Computed values

ωB97X-D3(BJ) predicts that the transition state of the gas-phase ligand exchange Ta(CH3)3Cl2 + Ga(CH3)3 → Ta(CH3)4Cl + Ga(CH3)2Cl (singlet path, step 1 of 2) has a tantalum–chlorine distance for the bond that the reaction cleaves of 2.40 Å, a Mayer bond order of the Ta–Cl bond broken in the reaction of 0.90, a gallium–carbon distance for the bond that the reaction cleaves of 2.00 Å, a Mayer bond order of the Ga–C bond broken in the reaction of 0.96, a Ta–C distance (bond formed in the reaction) of 3.41 Å and a MBO(Ta–C) for the bond formed during the reaction of 0.11. r2SCAN on r2SCAN+rVV10 geometries gives MoS2 (2H polytype, P63/mmc) containing 3.7×10²⁰ Te atoms per cm³ on 1% of its S lattice sites (bulk layered crystal, periodic array of neutral dopants, at the undoped r2SCAN+rVV10 lattice, no spin-orbit coupling) (remark: not checked against measurements) a ΔE_V on doping (host-core aligned) of 0.003 eV, a band-unfolding weight of the VBM state of 100 %, a Te character of the VBM of 0.3 %, a host-core-aligned shift of the conduction band minimum (CBM) with doping of -0.015 eV, a Bloch spectral weight of the CB edge of 98 % and a percentage contribution of tellurium to the conduction band minimum (CBM) of 0.8 %. r2SCAN+rVV10 gives La-doped polar orthorhombic ZrO2 (Pca2₁) with La on 6.25% of cation sites and charge-compensating vacancies on 1.56% of O sites ((001) film at -1% biaxial strain, one quasi-random Zr30La2O63 cell, lowest unconstrained path found for polarization reversal in 32 formula units) (remark: not checked against measurements) a polarization reversal barrier of 31.0 meV per formula unit. transition-state theory with Eckart tunneling on ωB97M-V//ωB97X-D3(BJ) gives the gas-phase protolysis Hf(N(CH3)2)4 + CH3CH(CH3)OH → Hf(CH3CH(CH3)O)(N(CH3)2)3 + HN(CH3)2 (remark: this method missed its lab check on rates; overstated, as the saddle lies below the reactants) a decadic logarithm of the fraction of reactive collisions in the infinite-pressure limit at 100 °C of -0.6, a decadic logarithm of the fraction of reactive collisions in the infinite-pressure limit at 200 °C of -1.9, a decadic logarithm of the fraction of reactive collisions in the infinite-pressure limit at 300 °C of -2.8 and a decadic logarithm of the fraction of reactive collisions in the infinite-pressure limit at 400 °C of -3.4. binary-encounter-Bethe (BEB) theory on Hartree-Fock orbitals with an ωB97M-V threshold predicts that gaseous SbH2(NHtBu) (name: (tert-butylamido)dihydridoantimony) (remark: this method missed its lab check) has a maximum total ionisation cross section by electron impact of 18.3 Å². r2SCAN ΔSCF predicts that the nearest metal to an H on metal at interstitial H (charge -1) in non-crystalline InGaZnO4 (remark: not checked against measurements; a learned potential made the glass; some sites aren't minima in HSE06; some sites include a lasting rearrangement of the glass; most sites probably have a lower form) has a 1σ spread of the Ga 2p core-level binding-energy shift over 18 sites where that atom is Ga of 0.24 eV. transition-state theory with Eckart tunneling on PW6B95-D3(BJ)//ωB97X-D3(BJ) gives the gas-phase protolysis Ni(CH2CHCH2)Cp + HN(CH3)2 → Ni(N(CH3)2)Cp + CH3CHCH2 (remark: the same calculation in ωB97M-V missed its lab check on rates; needs a change of spin, so may be far slower) a log10 k (k in cm³ molecule⁻¹ s⁻¹, 100 °C, triplet path, high-pressure limit) of -25.7, a log10 k (k in cm³ molecule⁻¹ s⁻¹, 200 °C, triplet path, high-pressure limit) of -23.2, a log10 k (k in cm³ molecule⁻¹ s⁻¹, 300 °C, triplet path, high-pressure limit) of -21.5 and a log10 k (k in cm³ molecule⁻¹ s⁻¹, 400 °C, triplet path, high-pressure limit) of -20.3. r2SCAN on HSE06 geometries predicts that zinc on the indium site adjacent to zinc on the indium site in c-In2O3 (charge -1, spin 1/2, on the In site with 6 O at a mean 2.18 Å and the In site with 6 O at a mean 2.19 Å, about C1 symmetry, nucleus: O with 1 Zn at 2.07 Å and 2 In at 2.25 Å, with the most spin) (remark: this charge is never the stable one; in a test radical the isotropic part was over 25% off the all-electron value) has a ¹⁷O Fermi contact term of -75.0 MHz and an axial component of the ¹⁷O hyperfine tensor, (A∥ − A_iso)/2 of -93.8 MHz. PBE0-D3(BJ) on r2SCAN+rVV10 geometries gives the reaction Si-O + H2 → Si-H + H-O of one molecule with one Si-O bond in amorphous La2Si2O7 (at one 1.64 Å bond picked for a low product, with the attacked Si bonded to 4 O, and the leaving O to 1 Si and 2 La at angles of 96° and 108° to the bond) (remark: a learned potential made the glass; the highest of 3 saddles; a higher saddle may lie on the way) a calculated Γ-point band gap of the cell at the transition state of 6.28 eV. DFT-r2SCAN predicts that vanadium on the silicon site adjacent to phosphorus on the carbon site in 4H-SiC (4H polytype, charge 0, C3v symmetry) has a ⟨d(P–Si)⟩ over 3 Si neighbors of the defect P of 2.152 Å and a total magnetic moment (spin contribution) of 2 μ_B. r2SCAN+rVV10 gives a shorted capacitor of polar (Pca21) Hf0.5Zr0.5O2 (001) between Si-ended CoSi2(001) electrodes (8 cation planes thick, ordered alloy, fluorite-type CoSi2 strained to fit the film, abrupt single-domain model, polarization counted from cubic fluorite, with 1/2 F added for each outermost cation at its top interface, polarized toward the top interface) (remark: not checked against measurements; the electrode is strained by up to 5.1%) a zero-field surface-normal polarization of the local structure at mid-thickness (cubic fluorite taken as P = 0) of 54.7 μC/cm², a displacement field D in the middle of the film of 54.7 μC/cm² and a perpendicular strain ε_⊥ at the centre of the film, measured from bulk with the same in-plane lattice of -0.1 %. r2SCAN+rVV10 gives (0001)-oriented wurtzite-type ZnO between W-terminated WN(0001) electrodes at zero bias (8 cation planes thick, NiAs-type WN strained to fit the film, single domain, at the interface that the polarization points toward) (remark: not checked against measurements; an interface reacted; the film reconstructed here) an interfacial O–W contact density (O in the film, W in the electrode) of 11.1 per nm², a minimum O(film)–W(electrode) interatomic distance d_min of 2.05 Å, an interatomic distance averaged over O(film)···W(electrode) contacts of 2.06 Å, an interfacial Zn–W contact density (Zn in the film, W in the electrode) of 33.3 per nm², a minimum Zn(film)–W(electrode) interatomic distance d_min of 2.71 Å and an interatomic distance averaged over Zn(film)···W(electrode) contacts of 2.78 Å. r2SCAN molecular dynamics predicts that one impact of a neutral 50 eV Ar atom on Cu(111) without adsorbates (incident at 55° from the normal, on a line that passes 1.03 Å from Cu at the top and 1.82 Å from Cu at the top, slab at 0 K, depths below the host's highest atom, negative above it) (remark: one trajectory, not a mean) has a potential energy change at 26.1 fs of 3.31 eV, a potential energy change at 30.6 fs of 12.20 eV, a potential energy change at 31.6 fs of 13.63 eV, a potential energy change at 45.8 fs of 8.32 eV, a potential energy change at 66 fs of 5.15 eV and a potential energy change at 80.8 fs of 7.16 eV. binary-encounter-Bethe (BEB) theory on G0W0 levels//ωB97X-D3(BJ) gives gaseous Te(SiMe3)F (name: fluoro(trimethylsilyl)tellurium) (remark: not checked against measurements) an electron collisional ionisation rate coefficient in a Maxwellian plasma with kT_e = 2 eV of 8.2e-16 m³/s, an electron collisional ionisation rate coefficient in a Maxwellian plasma with kT_e = 3 eV of 5.4e-15 m³/s, an electron collisional ionisation rate coefficient in a Maxwellian plasma with kT_e = 5 eV of 3e-14 m³/s and an electron collisional ionisation rate coefficient in a Maxwellian plasma with kT_e = 10 eV of 1.4e-13 m³/s. DFT-r2SCAN predicts that an In atom (bonded to 6 O at 2.05 to 2.44 Å) in amorphous In-Ga-Zn oxide (In:Ga:Zn = 2:3:1) (defect-free, quenched sample 3) (remark: such values missed their lab check, which had only other elements; a learned potential made the glass) has a ¹¹⁵In quadrupole coupling C_Q (eQV_zz/h) of 311 MHz and an EFG asymmetry parameter η of 0.47. rev-vdW-DF2 predicts that the reaction Rh(PF3)* → Rh* + PF3* on Al/Rh-terminated RhAl(110) precovered with 7.9 P per nm² (1.01 nm² cell) (remark: this method missed its lab check on clean surfaces' barriers; the layer has a lower arrangement that the search missed; the surface itself rearranges; counts from the reactant's rearranged layer; the top may be too high, as its layer is in a higher form than the reactant's; the search may have missed a lower arrangement of the layer; the barrier may be too low, as DFT didn't follow the whole path; it binds differently on the clean surface) has a transition-state energy relative to that on the clean surface, both referenced to the gas phase of -0.49 eV. DD-PBE0 on r2SCAN geometries predicts that an extra Mg atom in amorphous La2Si2O7 (charge +2, Fermi level at mid-gap, mean over cells' lowest sites) (remark: not checked against measurements; a learned potential made the glass; the glass settled further in some cells) has a solution energy relative to an isolated Mg atom of -5.49 eV. rev-vdW-DF2//r2SCAN+rVV10 predicts that the reaction HF(g) → HF(surface, split or whole) on (0001) surface of GaN, three quarters of its topmost gallium atoms capped by NH2 and the remainder by NH3, following adsorption of 1.0 HF per square nanometer (1.05 nm² cell) (remark: not checked against measurements; the polar slab has an unscreened field) has a coverage-averaged reaction energy, 0 → this coverage of -1.55 eV. DFT-r2SCAN predicts that an In atom (neighbours O at 2.04, 2.15, 2.16 and 2.28 Å; H at 1.86 Å; nearest metal Ga at 3.23 Å; 1.86 Å from the defect) at an O vacancy holding two H (charge 0; as two H on metals; the missing O was bonded to 2 In, 1 Ga and 1 Zn; nearest metals In at 2.0 Å, In at 2.2 Å, Ga at 2.3 Å, Zn at 2.8 Å and Ga at 3.3 Å) in amorphous In-Ga-Zn oxide (In:Ga:Zn = 3:1:2) (remark: such values missed their lab check, which had only other elements; a learned potential made the glass; includes a lasting rearrangement of the glass) has a ¹¹⁵In quadrupole coupling C_Q (eQV_zz/h) of 168 MHz and an EFG asymmetry parameter η of 0.33. DFT-HSE06 gives an arsenic interstitial in zircon-type ZrSiO4 (with the pure elements as reservoirs) (remark: a lower state may be missing; an unsure finite-size correction; not checked against measurements) a formation energy in the +5 charge state with the Fermi level at the valence band maximum of -6.95 eV. RPBE on r2SCAN geometries predicts that Y migration by the vacancy mechanism in TiC in Fm-3m (on Ti's site, paired with a vacancy of Ti) (remark: not checked against measurements) has a solute–vacancy binding energy (positive = attractive) of 0.95 eV. ωB97X-D3(BJ) gives the post-reaction complex of the ligand exchange RhCl3 + GeH4 → RhHCl2 + GeH3Cl in the gas phase (singlet) a Rh–Ge bond length (additional bond between the reactants) of 2.42 Å, a Mayer bond order for the additional inter-reactant Rh-Ge bond of 0.56, a Rh–H bond length (additional bond between the reactants) of 1.70 Å, a Mayer bond order for the additional inter-reactant Rh-H bond of 0.41 and a Hirshfeld charge of the first reactant fragment of -0.31 e. harmonic transition-state theory on RPBE//rev-vdW-DF2 predicts that the reaction Ir(EtCp)(chd)* + O* → Ir(EtCp)* + cyclo[CH(O)CHCH2CH2CHCH]* on Ir(100) (chd: 1,3-cyclohexadiene) (remark: an adsorbed state has a lower form, perhaps behind a barrier; the path may rise further; only an estimate, as no saddle converged) has a log10 of the forward reaction rate per site in s⁻¹ at unit coverages and 200 °C of -8.3, a log10 of the forward reaction rate per site in s⁻¹ at unit coverages and 300 °C of -4.8 and a log10 of the forward reaction rate per site in s⁻¹ at unit coverages and 400 °C of -2.3. DFT-r2SCAN predicts that tetragonal (P42/nmc) Hf0.5Zr0.5O2 with Y on 9.38% of the cation sites and V on 9.38% of the cation sites (stress-free, one quasi-random Hf13Zr13Y3V3O64 cell) (remark: the same calculation in r2SCAN+rVV10 missed its lab check) has a mean static relative permittivity at constant strain of 41.0, a lowest principal static dielectric constant at constant strain of 24.9, an ε_2^S (static, ε_1^S ≤ ε_2^S ≤ ε_3^S, principal values) of 41.9 and a largest principal static relative permittivity ε^S of 56.3.